DFT (r2SCAN) predicts that the (0001) wurtzite indium(III) nitride surface [P63mc] (terminated by In over N) has a work function of 3.59 eV.

r2SCAN+rVV10 predicts that a dilute Sb impurity in orthorhombic palladium diselenide (remark: it replaces Se; with a chemical potential of -0.19 eV for the replaced atom) has a heat of solution from its element of -0.07 eV.

DFT (r2SCAN) gives a neutral Ba vacancy in Ba4ZrRu3O12 [R-3m] (site 6c at 0 0 0.13, Ba-rich) a formation energy of 6.23 eV.

DFT (r2SCAN) gives the (010) Rh2Al9 surface [P21/c] (terminated by Al over Al) a tensile surface stress averaged over directions of 0.3 N/m.

r2SCAN+rVV10 with HSE06 band edges gives a Se_Al center in Ag2Al2Te3Se [C2] an emission width at 300 K (electron capture at charge 0) of 0.33 eV.

r2SCAN+rVV10 gives a neutral V_P center in nickel thiophosphate (NiPS3) [R-3] (P-rich) a unrelaxed formation energy of 5.74 eV and a change of net moment of 1 μB.

r2SCAN+rVV10 predicts that a neutral S vacancy in Ba2US6 [P42/nmc] (site 8g at 0.25 0.56 0.42, S-rich) has a formation energy of 0.58 eV.

hybrid DFT (HSE06) gives a V_Mg center in ordered Mg0.25Zn0.75S [P-43m] (remark: further charges may be stable) a transition level above valence band (+4/+2) of 0.08 eV, a transition level below conduction band (+4/+2) of 3.49 eV, a transition level above valence band (+2/0) of 0.90 eV, a transition level below conduction band (+2/0) of 2.67 eV, a transition level above valence band (0/-2) of 1.32 eV and a transition level below conduction band (0/-2) of 2.25 eV.

r2SCAN+rVV10 gives the (110) surface of Mg2SnSiAs4 [I-4] (ending in As over MgSn, from the bulk band edges) an ionization potential of 5.38 eV.

r2SCAN with HSE06 band edges predicts that vanadium replacing Cu in CuPdSbS3 [P212121] (remark: further charges may be stable) has a zero phonon line (hole capture at charge +1) of 0.76 eV, a relaxation energy (hole capture at charge +1) of 0.15 eV, a mean phonon energy (hole capture at charge +1) of 25 meV, a lower bound on the Huang Rhys factor (hole capture at charge +1) of 6.0, a classical barrier to nonradiative capture (hole capture at charge +1) of 0.61 eV and an emission peak if radiative (hole capture at charge +1) of 0.61 eV.

r2SCAN+rVV10 predicts that the (010) Ca4BiNTe surface [Cmcm] (terminated by 2 Ca over BiTe) has a surface energy of 0.45 J/m2.

r2SCAN+U predicts that the (100) Ge2MoO6 surface [C2/c] (terminated by a half-occupied layer of O over Ge, a half-occupied layer of O and O) has a surface energy of 0.80 J/m2.

r2SCAN+rVV10 gives the (001) CrPSe3 surface [P21/m] (terminated by PSe over 2 Se, from the bulk band edges) an electron affinity of 4.63 eV.

r2SCAN+rVV10 gives Ta2PdTe6 [C2/m] a layer thickness between outermost nuclei of 4.16 Å, a layer spacing in the crystal of 6.75 Å and a shortest contact between layers of 3.79 Å.

DFT (r2SCAN) gives the (10-10) Zr6NiAs2 surface [P-62m] (terminated by Zr over As) a work function of 3.74 eV.

DFT (r2SCAN) predicts that a nearest-neighbor Mg_Al–Mg_Al pair in α-aluminium oxide has a transition level above valence band (0/-1) of 0.29 eV and a transition level above valence band (-1/-2) of 0.76 eV.

DFT (r2SCAN) gives the (001) YAsS surface [Pnma] (terminated by YAsS over YAsS) a surface energy of 1.01 J/m2.

r2SCAN with HSE06 band edges gives N on O's site in SrVO2(SeO3)F [Pbca] (site 8c at 0.23 0.04 0.06) (remark: further charges may be stable) a zero phonon line (electron capture at charge 0) of 2.32 eV, a relaxation energy (electron capture at charge 0) of 1.07 eV, a mean phonon energy (electron capture at charge 0) of 54 meV, a lower bound on the Huang Rhys factor (electron capture at charge 0) of 19.7, a classical barrier to nonradiative capture (electron capture at charge 0) of 0.36 eV and an emission peak if radiative (electron capture at charge 0) of 1.25 eV.

r2SCAN with HSE06 band edges gives B on O's site in ZrO2 [P42/nmc] (in the growth that favours it most) (remark: further charges may be stable) a formation energy with Fermi level at valence band top (charge +3) of -7.91 eV, a formation energy with Fermi level at valence band top (charge +2) of -3.32 eV, a formation energy with Fermi level at valence band top (charge 0) of 5.00 eV, a formation energy with Fermi level at valence band top (charge -1) of 9.55 eV, a formation energy with Fermi level at valence band top (charge -2) of 14.06 eV and a formation energy with Fermi level at valence band top (charge -3) of 17.81 eV.

r2SCAN with HSE06 band edges predicts that a V_Te center in Sr2TeF2 [I4/mmm] (remark: further charges may be stable) has a zero phonon line (electron capture at charge +2) of 1.59 eV, a relaxation energy (electron capture at charge +2) of 0.65 eV, a mean phonon energy (electron capture at charge +2) of 20 meV, a lower bound on the Huang Rhys factor (electron capture at charge +2) of 32.0, a classical barrier to nonradiative capture (electron capture at charge +2) of 0.34 eV and an emission peak if radiative (electron capture at charge +2) of 0.94 eV.

DFT (r2SCAN) gives the Pd_Zr + Zr_Pd antisite pair in Zr4Pd2O [Fd-3m] (charge: 0) an energy to exchange two nearby atoms of 0.93 eV.

hybrid DFT (HSE06) gives a Ho_Hg center in ordered Hg0.75Cd0.25S [I-42m] (site 4d at 0 0.5 0.25) (remark: 4f levels left out) a transition level above valence band (+1/0) of 0.82 eV and a transition level below conduction band (+1/0) of 0.00 eV.

hybrid DFT (HSE06) gives a nearest-neighbor Li_Mg–Ga_Mg pair in periclase (magnesia) a transition level above valence band (+1/0) of 0.04 eV, a transition level below conduction band (+1/0) of 6.50 eV, a transition level above valence band (0/-2) of 6.10 eV and a transition level below conduction band (0/-2) of 0.44 eV.

r2SCAN with HSE06 band edges gives a V_Mg center in magnesium pyrosulfate (MgS2O7) [P-1] (site 1a at 0 0 0, in the growth that favours it most) (remark: further charges may be stable) a formation energy with Fermi level in mid gap of -0.32 eV.